Formula & Space group & Functional & Polarization extinction ratio (PER) of the wire grid at 248 nm [dB] & Wire grid polarizer transmission (248 nm) [%] \\
\hline
Ta4C3S2 & P-3m1 & Meep, on r²SCAN+D4 & 39.7 & 43 \\